First-principles data

isolated neutral Ti–Ba diatomic system, lowest state found, positive when the dipole vector (− to +) points toward Ba by scalar-relativistic r2SCAN → dipole moment (0.3 Å apart) 2.00 D, dipole moment (0.35 Å apart) -0.47 D, dipole moment (0.4 Å apart) 1.33 D, dipole moment (0.45 Å apart) -1.29 D, dipole moment (0.5 Å apart) -1.26 D, dipole moment (0.6 Å apart) -1.48 D
gaseous Rh(C6H4F3)(PMe3)(C2H4) (C6H4F3 has SMILES FC(F)(F)[c-]1cccc1), from the crystal with space group Pbca, 8 formula units per primitive cell by rev-vdW-DF2 → dipole moment 3.68 D, mean Rh-C bond length 2.226 Å, mean Rh-P bond length 2.219 Å
isolated neutral K–Ca diatomic system, lowest state found, positive when the dipole vector (− to +) points toward Ca by scalar-relativistic r2SCAN → dipole moment (1.8 Å apart) -1.98 D, dipole moment (2 Å apart) -2.33 D, dipole moment (2.2 Å apart) -3.14 D, dipole moment (2.4 Å apart) -3.68 D, dipole moment (2.6 Å apart) -4.02 D, dipole moment (2.8 Å apart) -4.26 D
gaseous Ga2(C4H7O3)2(Me)4 (C4H7O3 has SMILES COC(=O)C(C)[O-]), from the crystal with space group P21/c, 2 formula units per primitive cell by rev-vdW-DF2 → dipole moment 0.00 D, lowest harmonic wavenumber 20 cm-1, mean Ga-O bond length 2.021 Å, mean Ga-C bond length 1.968 Å
isolated neutral P–K diatomic system, lowest state found, positive when the dipole vector (− to +) points toward K by scalar-relativistic r2SCAN → dipole moment (1 Å apart) 3.40 D, dipole moment (1.1 Å apart) 3.80 D, dipole moment (1.2 Å apart) 4.24 D, dipole moment (1.3 Å apart) 4.66 D, dipole moment (1.4 Å apart) 5.05 D, dipole moment (1.5 Å apart) 5.37 D
gaseous TMDSO, name: 1,1,3,3-tetramethyldisiloxane by ωB97M-V without VV10//ωB97X-D3(BJ) → dipole moment 0.89 D, mean static electronic polarizability 15.5 Å³
gaseous PdCl by PBE0-D3(BJ) → dipole moment 4.81 D, HOMO energy -7.28 eV, calculated HOMO-LUMO gap 3.23 eV, zero-point energy 2.2 kJ/mol, standard entropy at 298 K 251 J/(mol K), harmonic wavenumber of the strongest infrared band 360 cm-1
gaseous SiH2(PMe3), name: dihydrido(trimethylphosphine)silicon by ωB97M-V without VV10//ωB97X-D3(BJ) → dipole moment 5.28 D
gaseous ClF4, name: chlorine tetrafluoride by ωB97M-V without VV10//ωB97X-D3(BJ) → dipole moment 0.71 D
gaseous SnH3(OH), name: trihydrido(hydroxo)tin by ωB97M-V without VV10//ωB97X-D3(BJ) → dipole moment 1.73 D
gaseous WOI4 by PBE0-D3(BJ) → dipole moment 0.81 D, HOMO energy -7.07 eV, calculated HOMO-LUMO gap 2.05 eV, zero-point energy 15.5 kJ/mol, standard entropy at 298 K 455 J/(mol K)
gaseous Sc(nPr)Cl2 by PBE0-D3(BJ) → dipole moment 4.32 D, HOMO energy -7.05 eV, calculated HOMO-LUMO gap 5.49 eV, zero-point energy 247.0 kJ/mol, standard entropy at 298 K 402 J/(mol K), harmonic wavenumber of the strongest infrared band 493 cm-1